Computed values

the cleavage of the In–O bond by aqueous Cl⁻ in the In(OH)₂(H₂O)-OIn(OH)₂(H₂O) cluster model of In₂O₃ (3 additional explicit water molecules, 1 M etchant, pathway in which the metal first binds the incoming group) was studied in ωB97M-V/SMD//B3LYP-D4 (remark: this method missed its lab check; a structure keeps a stray imaginary mode; includes the metal's uptake of water; the metal may hold too few waters; forms with a further bridge, which can be much lower, were left out), where its product-complex free energy at 25 °C, referenced to the free reactants equals -34.2 kJ mol⁻¹. Within rev-vdW-DF2 with HSE06 band edges, Ag(Ti) in rhombohedral BaTiO₃ (R3m) (chemical potentials referenced to the elemental phases) (remark: not checked against measurements) is found to have a formation energy with the Fermi level at midgap of 9.99 eV and a favoured charge state with the Fermi energy at the middle of the band gap of -2 e. Se/1H-MoS₂ (one Se atom, pristine free-standing monolayer) was studied in transition-state theory on HSE06-D3(BJ) on r2SCAN+rVV10 geometries (remark: not checked against measurements; bonds of the sheet break open; the guest pulls one of the sheet's atoms from its place; the atom probably desorbs more easily than it passes; rough, by a factor of ten or more; no tunnelling), where its log₁₀ of the rate in s⁻¹ of crossing the membrane's permeation barrier from the landing site (T = 25 °C) equals -104.7 and its log₁₀ of the rate in s⁻¹ of crossing the membrane's permeation barrier from the landing site (T = 400 °C) equals -40.0. Within harmonic transition-state theory on RPBE//rev-vdW-DF2, H* release from Mo((CH₃)₃CN)2(N(CH₃)₂)2* to form Mo(CH₃C(CH₂)(CH₃)N)((CH₃)₃CN)(N(CH₃)₂)2* on Mo(110) bearing a coadsorbed Al layer of 14.3 atoms per nm² (slab cell with a surface area of 1.75 nm²) (remark: may be too fast, as any rise to the separated fragments isn't counted) is found to have a base-10 logarithm of the reactive sticking coefficient at 300 °C of -32.0. N on O's site next to Zr on La's site in hexagonal La2O3 (P-3m1) (charge -2, at a 6-fold site of O, Cs symmetry, local vibrational mode: the only one, mainly a stretch of Zr-N) was studied in r2SCAN meta-GGA, where its squared amplitude of the normalised mass-weighted eigenvector on one O atom at a distance of 2.93 Å from the defect N equals 0.33, its squared amplitude of the normalised mass-weighted eigenvector on one O atom at a distance of 2.94 Å from the defect N equals 0.26, its fractional contribution of the defect's nitrogen atom to the kinetic energy of the mode equals 0.26 and its angle of the mode eigenvector to the crystallographic c axis at the defect's nitrogen atom equals 34 degrees. an intermediate of the gas-phase protolysis WH2Cp2 + PH3 → WH(PH2)Cp2 + H2 (spin singlet, W-H retained and W-P formed, other reacting bonds absent) was studied in ωB97M-V//ωB97X-D3(BJ) (remark: not checked against measurements), where its enthalpy minus the summed enthalpies of the isolated reactants, all at 298 K equals 178.5 kJ mol⁻¹. Al on Si's site next to Al on Si's site in Si2N2O (Cmc21) (charge -1, spin 1/2, about C1 symmetry, nucleus: O with 1 Si at 1.59 Å and 1 Al at 1.70 Å, 2.81 Å from the atom with the most spin) was studied in HSE06 hybrid DFT, where its isotropic part of the ¹⁷O hyperfine tensor equals -10.4 MHz, its ¹⁷O dipolar hyperfine coupling T (A∥ = a_iso + 2T) equals -2.62 MHz, its ¹⁷O NQCC equals -3.42 MHz, its EFG asymmetry parameter η equals 0.17, its Voronoi spin population of the atom equals 0.014 electrons and its s-orbital spin population in the atom's PAW sphere equals 0.001 electrons. Within r2SCAN on HSE06 geometries, Pt(Si) in 4H-SiC (4H polytype, charge -1, spin 3/2, on the hexagonal site of Si, about C3v symmetry, nucleus: C with 3 Si at 1.84 Å and 1 Pt at 2.07 Å, 2.07 Å from the atom with the most spin, mean of 3 alike) is found to have a Voronoi spin population of the atom of 0.283 electrons. Within r2SCAN on HSE06 geometries, a Sc(Hf)-Hᵢ pair in monoclinic HfO₂ (P2₁/c) (charge +1, spin 1/2, about C1 symmetry, nucleus: Sc with 7 O at 2.10 to 2.27 Å and 1 H at 2.27 Å, part of the defect, 2.27 Å from the atom with the most spin) (remark: transition-metal guests' couplings missed their lab check) is found to have an a_iso(⁴⁵Sc) of -11.1 MHz and an axial ⁴⁵Sc HFC parameter b (A_∥ = A_iso + 2b) of -0.19 MHz. Within r2SCAN+rVV10, the etch step *Al + *OH + HI(g) → *Al-I + H2O(g) (HI turning OH into H2O) on hydroxylated α-Al2O3(1-102), with 4.1 terminal OH and 4.1 bridging OH per nm² (1.22 nm² cell) is found to have a theoretical electronic band gap of the thin slab prior to the step, with surface states included of 5.19 eV and a theoretical gap between the highest occupied and lowest unoccupied levels of the thin slab, surface states included, after the step and loss of any gaseous product of 4.16 eV. Within PBE0-D3(BJ)/SMD//B3LYP-D4, the aqueous reaction HCl + Si(OH)3(OGeF3) → Si(OH)4 + GeF3Cl (undissociated molecules at 1 mol/L in pure water, no explicit solvent) (remark: checked against only a few measurements) is found to have a Δ_rG(25 °C) of -23.8 kJ mol⁻¹. Within HSE06 (relaxed in HSE06), O interstitial defect in amorphous In₂O₃ (site where the defect resides as a peroxide in charge state 0, first O coordinated by In (2.15, 2.40 Å), second O by In (2.20, 2.23, 2.26 Å), Fermi level at the conduction band minimum, relative to ½O₂) (remark: a learned potential made the glass; not checked against measurements, and a related check on crystals missed; one site in one model; a lower form of another sort isn't counted) is found to have a formation energy of the defect in the -1 charge state of 1.08 eV. Within HSE06 on r2SCAN geometries, an O atom (bonded to 3 In at 2.04 to 2.12 Å) in amorphous In-Zn oxide (In:Zn = 5:1) (defect-free, quenched sample 5) (remark: such values missed their lab check; a learned potential made the glass; the sign means little, as η is near 1) is found to have a C_Q(¹⁷O) of -4.97 MHz. Within r2SCAN meta-GGA, a Zn atom (bonded to 4 O; 2.53 Å from the defect) at interstitial H (charge +1; as a hydroxyl; nearest metals Zn at 2.2 Å, Zn at 2.5 Å, Ga at 2.7 Å, Zn at 2.7 Å and Ga at 2.8 Å) in amorphous oxide of Ga and Zn in the atomic ratio 1:1 (remark: not checked against measurements; a learned potential made the glass; includes a lasting rearrangement of the glass; without the cell's charged background, about 0.2 eV higher per unit of positive charge; with the core hole its sign may differ) is found to have a Zn 1s binding energy shift without final-state effects, relative to the Zn average in the defect-free film of 0.43 eV and a Zn 1s binding energy shift without final-state effects, relative to the same atom in the absence of the defect of 0.30 eV. Within r2SCAN on HSE06 geometries, an As(Ga)-Hᵢ pair in zinc-blende GaAs (charge 0, spin 1/2, about C3v symmetry, nucleus: As with 3 Ga at 2.43 Å, 4.06 Å from the atom with the most spin) (remark: this charge is never the stable one; the isotropic part lacks core polarization; in a test radical the isotropic part was over 25% off the all-electron value) is found to have an A_iso(⁷⁵As) of 132 MHz and a b(⁷⁵As) (anisotropic hf term, A∥ = a + 2b) of 22.0 MHz. gaseous MgCp(SiMe3) (name: (cyclopentadienyl)(trimethylsilyl)magnesium) was studied in binary-encounter-Bethe (BEB) theory on Hartree-Fock orbitals with an ωB97M-V threshold (remark: not checked against measurements), where its Maxwellian-averaged ionization rate coefficient at an electron temperature of 2 eV equals 1.4e-15 m³/s, its Maxwellian-averaged ionization rate coefficient at an electron temperature of 3 eV equals 8.4e-15 m³/s, its Maxwellian-averaged ionization rate coefficient at an electron temperature of 5 eV equals 4.4e-14 m³/s and its Maxwellian-averaged ionization rate coefficient at an electron temperature of 10 eV equals 2e-13 m³/s. Within r2SCAN meta-GGA, a N(P)-Si(In) pair in zinc-blende InP (F-43m) (charge +1, C3v symmetry, local vibrational mode: the 6th highest of 6, 2-fold degenerate, in a phonon gap) is found to have a fractional contribution of the defect's silicon atom to the kinetic energy of the mode of 0.27, a largest single-atom fractional contribution to the mode kinetic energy among the 3 P neighbors 2.37 Å away from the Si of the defect of 0.12, a mode KE fraction on one P at 2.37 Å from defect Si (2nd highest of 3 values) of 0.12, a fractional contribution of the defect's nitrogen atom to the kinetic energy of the mode of 0.10 and a mode KE fraction on one P at 2.37 Å from defect Si (3rd highest of 3 values) of 0.10. The reaction Ge-Se + NH3 → Ge-NH2 + H-Se of one molecule with one Ge-Se bond in non-crystalline GeSe (for one 2.51 Å Ge–Se bond selected for low product energy, attacked Ge coordinated by 3 Se, leaving Se by 2 Ge, Ge–Se–Ge angle 101°) was studied in r2SCAN+rVV10 (remark: a learned potential made the glass; other bonds change too; the attacked bond doesn't fully break), where its reaction-energy zero-point correction ΔZPE (free gas and pristine glass as reference) equals 0.00 eV. A C atom (in CH3; bonded to 3 H, and to Si of the surface) of reacted CH2 (turned into CH3 (with H from the slab, on Si)) on H-terminated Si(111) (one H per top-layer Si atom) (adsorbate coverage of 0.87 per nm²) was studied in r2SCAN ΔSCF on r2SCAN+rVV10 geometries (remark: not checked against measurements; other products may be lower), where its XPS chemical shift of C 1s vs. C bonded to 4 H in CH₄(g) equals -2.09 eV, its initial-state component of the C 1s binding energy shift with respect to C coordinated by 4 H atoms in gaseous CH₄ equals 0.69 eV and its C 1s core-level shift minus its initial-state part, relative to C bonded to 4 H in gas-phase CH₄ equals -2.78 eV. Within TASK on r2SCAN+rVV10 geometries, HfS₂, P-3m1 phase, with 5.56% of S replaced by Br (1.7 × 10^21 cm^-3) (ordered uncharged dopants in a bulk layered crystal, r2SCAN+rVV10-optimized lattice of the undoped material, spin-orbit effects ignored) (remark: the same calculation in HSE06 missed its lab check) is found to have an optical (conductivity) effective mass of electrons of 0.771 m₀ and a plasma energy E_p without background dielectric screening of 1.72 eV. The reaction Si-O + HBr → Si-Br + H-O of one molecule with one Si-O bond in amorphous SiO2 of ordinary density, built by bond switching (at one 1.63 Å bond picked for a low product, with the attacked Si bonded to 4 O, and the leaving O to 2 Si at an angle of 133° to the bond) was studied in PBE0-D3(BJ) on r2SCAN+rVV10 geometries (remark: barely checked against measurements; the glass is a bond-switching model; probably about 0.2 eV too low, to judge by coupled cluster on molecules), where its TS energy (relative to the isolated molecule and bare glass) equals 0.60 eV and its transition-state energy above the molecule's lowest state beside the bond equals 1.10 eV. Within PBE0-D3(BJ)/SMD//B3LYP-D4, OH⁻-induced rupture of the Si–F bond of Si(OH)₃-F in aqueous media (explicit solvation by 4 further H2O, 1 mol dm⁻³ etchant, associative mechanism as an alternative to the lowest route found) (remark: this method missed its lab check) is found to have a ΔG‡ at 25 °C (maximum rise in G from the reactants or any prior minimum) of 56.0 kJ mol⁻¹. the third transition state in the aqueous cleavage of the Si-N bond of Si(NHSiH3)(NH2)2-NHSiH3 (a cluster model of silicon nitride) by HF2⁻ with NH4⁺ (3 further explicit waters, etchant at 1 mol/L, its parts already together, associative path; at this point: Si-F forms) was studied in B3LYP-D4/C-PCM, where its Si–N(leaving group) distance equals 1.735 Å, its imaginary frequency (absolute value) equals 79 cm-1, its incipient Si–F bond length equals 2.558 Å and its ∠(forming bond, bond to LG) equals 167 degrees. Within harmonic transition-state theory on r2SCAN+rVV10//rev-vdW-DF2, the reaction Co(CO)3(NO)* → Co(CO)3* + NO* on Co/Si-terminated CoSi(100) precovered with 13.7 Si per nm² (1.17 nm² cell) (remark: the same calculation in rev-vdW-DF2 missed its lab check on clean surfaces' barriers; an adsorbed state may be short-lived; the surface itself rearranges; the slab's lower magnetic state isn't used; may be too fast, as any rise to the separated fragments isn't counted) is found to have a log10 of the rate constant of the forward reaction in s⁻¹ at 200 °C of 7.8, a log10 of the rate constant of the forward reaction in s⁻¹ at 300 °C of 8.7 and a log10 of the rate constant of the forward reaction in s⁻¹ at 400 °C of 9.3. An O atom (bonded to 4 In; 2.90 Å from the defect) at an O vacancy holding two H (charge 0; as two H on metals; the missing O was bonded to 4 In; nearest metals In at 1.9 Å, In at 2.1 Å, In at 2.4 Å, In at 2.6 Å and In at 3.4 Å) in amorphous oxide of In and Zn in the atomic ratio 2:1 was studied in LAK on r2SCAN geometries (remark: such values missed their lab check; a learned potential made the glass), where its C_Q(¹⁷O) equals -2.66 MHz. the reactant complex of the gas-phase oxidative addition RuH2(PF3)3 + NH3 → RuH3(NH2)(PF3)3 (singlet) was studied in ωB97X-D3(BJ), where its nitrogen–hydrogen distance for the bond that the reaction cleaves equals 1.01 Å, its Mayer bond order of the N–H bond broken in the reaction equals 0.97, its Ru–N separation for the bond created by the reaction equals 2.19 Å, its Mayer bond order of the Ru–N bond formed in the reaction equals 0.48, its Ru–H separation for the bond created by the reaction equals 2.67 Å and its Mayer bond order of the Ru–H bond formed in the reaction equals 0.00. one Se atom on free-standing graphene with a four-atom hole (one C and its three neighbours) (permeation TS) was studied in r2SCAN+rVV10 (remark: bonds of the sheet break open), where its distance d from the membrane midplane equals 0.00 Å, its q_Bader(Se) equals 0.67 e, its Se magnetic moment integrated in the PAW sphere equals 0.00 Bohr magnetons, its nearest-neighbor distance from guest Se to sheet C equals 1.79 Å, its maximum atomic displacement in the sheet equals 0.49 Å and its energy penalty for distortion of the host sheet equals 2.02 eV. Within PBEsol ΔSCF on r2SCAN geometries, Mg on Ga's site next to Sn on Ga's site in wurtzite GaN (P63mc) (charge 0, atom: Sn with 4 N at 2.01 to 2.07 Å, part of the defect) (remark: such values missed their lab check, which had only other elements) is found to have a Sn 3d XPS chemical shift vs. Sn on the Ga site (q = +1) of -0.46 eV. Within HSE06-D3(BJ)//r2SCAN+rVV10, the reaction SiH3* + H* → SiH4(g) (recombinative desorption) at an adatom and the nearest rest atom (N-SiH3 and Al-H) on otherwise H-terminated AlN(0001)-(2×2) with N adatoms (in-plane supercell area 1.00 nm²) (remark: r2SCAN+rVV10 missed its lab check on barriers) is found to have a ΔE‡ of 2.93 eV, a reverse barrier from the adsorbed products of 0.03 eV and an energetic span δE, max(E_j − E_i) with state j after state i, desorption included of 3.60 eV. Within rev-vdW-DF2, a single rhenium adatom on the bare NiSi(010) surface indexed in the Pnma setting with b as the smallest lattice parameter (remark: the same calculation in r2SCAN+rVV10 missed its lab check on barriers; probably depends on the cell's size; the thin slab distorts; the surface is metastable, as it has a lower form) is found to have a minimum activation energy for surface diffusion by hopping of 2.523 eV. Within HSE06 on r2SCAN geometries, C_P at the Ga core of the 30° Shockley partial dislocation in GaP (F-43m) (Burgers vector 1/6⟨112⟩, line along ⟨110⟩, glide plane (111), core structure: glide set, with its core atoms paired along the line, one defect per 15.4 Å of line) (remark: the same calculation in r2SCAN missed its lab check in Si; only the best place tried, as it's hardly bound or is repelled; includes the potential of a charged line, which depends on the cell) is found to have a defect–dislocation interaction energy at E_F = E_g/2 above the VBM, attraction counted as positive, charge +1 at the core and -1 in bulk of 0.09 eV. Ge(111):H with one H on every top-layer Ge atom, plus 3.2 adsorbed H per nm² (1.25 nm² slab cell) was studied in r2SCAN+rVV10 (remark: a rebuilt layer, which a real surface needn't reach), where its broken back-bond count per simulation cell equals 3.